DFT results

compound	system	theory	quadrupole coupling eQVzz/h of ²⁷Al [MHz]	net spin on the atom (in its Voronoi cell) [electrons]
α-Al2O3	(C_Al–F_O) defect complex, charge +1, spin 1/2, about C1 symmetry, nucleus: Al with 5 O at 1.83 to 2.13 Å and 1 F at 1.85 Å, 3.17 Å from the atom with the most spin	DD-PBE0 on HSE06 geometries	-6.91	0.007